r2SCAN+rVV10 gives BiInSe2 (P21/m) (orbitals: Bi In Se) a proportion of selenium p states at the bottom of the conduction band of a free-standing single layer of 10 %.